orthorhombic Ta6W5Nb (Immm), (001)-plane biaxial strain: -0.5% / PET-OMAD-S (machine-learned potential) / energy relative to the unstrained cell: 0.585 meV/atom / mean in-plane stress, positive in tension: -1.151 GPa
monoclinic Ag6Cu (C2/m), applied [100]–[010] shear of +5.4% / r2SCAN / energy relative to the unstrained cell: 7.267 meV/atom / shear stress: 2.622 GPa